Calculated properties

- InGaBr4 (Pnna): r²SCAN+rVV10 with independent particles and HSE06's gap linear absorption coefficient at a wavelength of 589 nm 0.00 per μm
- CsGeH$_{3}$ (Cm, monoclinic): r2SCAN net spin moment 0.00 μB/atom